Br in place of one Al atom in the top plane of the Al-terminated Al3Ti(110) surface, Br relaxes off the site; RPBE on rescaled rev-vdW-DF2 geometries (remark: the same calculation in rev-vdW-DF2 missed its lab check on pure metals); Br_Al defect formation energy with chemical potentials fixed by gas-phase HBr minus ½ H₂ for Br and the elemental solid for Al -0.23 eV; segregation energy relative to the equivalent site 5.4 Å below the surface (negative if this site is favored) -2.83 eV